First-principles data

r²SCAN gives K₂Cm₂Ti₃O₁₀ [No. 139] a distance to the next valence band of its spin of 0.00 eV.
r2SCAN shifted to the HSE06 gap gives CaNpVO₆ [No. 15] a refractive index at long wavelengths of 1.93, an electronic permittivity of 3.71, a refractive index at 589 nm of 1.97, a birefringence at long wavelengths of 0.286, a birefringence at 589 nm of 0.302 and a Abbe number of 28.